Compound	System	Method	Remark	Result
oxygen interstitial close to the amorphous Al2O3/amorphous InGa3Zn2O8 interface	5.8 Å into amorphous InGa3Zn2O8 from interface 1, bonded to 1 O at charge +2 and to 1 Ga + 2 In + 1 Zn at charge -2	r2SCAN	one site in one model; the defect moves or rebonds away from this site; the same calculation in HSE06 missed its lab check	effective correlation energy U (charge +1) 0.08 eV
Al-vacancy defect near the interface of pseudomorphically strained Al0.5Ga0.5N on GaN(0001)	4.1 Å deep on the Al0.5Ga0.5N side of interface 1 with Ga-polar (0001) GaN, 4 N neighbours	HSE06	one site in one model; the defect moves or rebonds away from this site; not converged with the cell's size; a broken-symmetry spin state; this method missed its lab check	effective correlation energy U (charge +2) -0.30 eV
O interstitial near the SiO2/Si3N4 interface	1.4 Å from interface 2 in a-Si3N4, bonded to 2 Si for q = +2 and to 2 Si for q = -2	r2SCAN	one site in one model; includes a wider rearrangement of the stack; the defect moves or rebonds away from this site; not converged with the cell's size; its depth differs with its charge; the same calculation in HSE06 missed its lab check	effective correlation energy U (charge +1) 0.67 eV
interstitial O near the interface of SiO2 on 4H-SiC(11-20)	1.0 Å into the amorphous SiO2 from interface 2, bonded to 2 Si at charge +2, bonded to 2 Si at charge -2	HISS	one site in one model; its rebonding leaves an atom further out short of a bond; the same calculation in HSE06 missed its lab check	effective correlation energy U (charge -1) -1.23 eV
an As vacancy near the interface of HfO2 on Ga-terminated GaAs(001)	4.7 Å into the GaAs from interface 1, the upper cation-terminated (001) face of GaAs against HfO2, at a site bonded to 4 Ga	r2SCAN	one site in one model; the same calculation in HSE06 missed its lab check	effective correlation energy U (charge +2) -0.24 eV; effective correlation energy U (charge +1) 0.95 eV
interstitial H near the interface of SiO2 on GaN(1-100)	3.3 Å into the amorphous SiO2 from interface 1, bonded to 1 O at charge +1, bonded to 1 Si at charge -1	HSE06	one site in one model; its depth differs with its charge; this method missed its lab check	effective correlation energy U (charge 0) -3.12 eV
Al vacancy near the Si3N4/Al0.25Ga0.75N interface, polar faces of Al0.25Ga0.75N	5.8 Å deep in Al0.25Ga0.75N, measured from interface 1 (metal-polar (0001) face of Al0.25Ga0.75N against Si3N4), 4 N neighbours	HSE06	one site in one model; not converged with the cell's size; this method missed its lab check	effective correlation energy U (charge -2) 0.51 eV
interstitial O near the interface of orthorhombic Hf0.5Zr0.5O2(100) on amorphous SiO2	0.8 Å into the amorphous SiO2 from interface 2, bonded to 1 O + 1 Si at charge +2, bonded to 1 Hf + 2 Si at charge -2	r2SCAN	one site in one model; the same calculation in HSE06 missed its lab check	effective correlation energy U (charge 0) 1.67 eV
substitutional W on the Hf site near the interface of amorphous HfO2 on monolayer WSe2	5-coordinated site (all O) in amorphous HfO2, 1.8 Å away from interface 1	HSE06+D3(BJ)	one site in one model; includes a wider rearrangement of the stack; not converged with the cell's size; this method missed its lab check	effective correlation energy U (charge 0) 0.42 eV; effective correlation energy U (charge -1) -0.07 eV
V_O near the SiO2/Si0.5Ge0.5(001) interface, Si0.5Ge0.5 strained to Si	2-coordinated site (all Si) in amorphous SiO2, 0.4 Å away from interface 1	TASK	one site in one model; the same calculation in HSE06 missed its lab check	effective correlation energy U (charge +1) -3.30 eV
vacant O site near the boundary between non-crystalline La2O3 and non-crystalline SiO2	2-coordinated site (all Si) in amorphous SiO2, 4.6 Å away from interface 2	TASK	one site in one model; the same calculation in HSE06 missed its lab check	effective correlation energy U (charge -1) -0.29 eV